DFT results

BiO2 (space group C2/c); r2SCAN+rVV10; highest pure quadrupole resonance frequency of bismuth-209 81.2 MHz
Bi4O7 (space group P-1); r2SCAN+rVV10; highest pure quadrupole resonance frequency of bismuth-209 84.5 MHz
Ca2Bi10O17 (space group P1); r2SCAN+rVV10; highest pure quadrupole resonance frequency of bismuth-209 136.0 MHz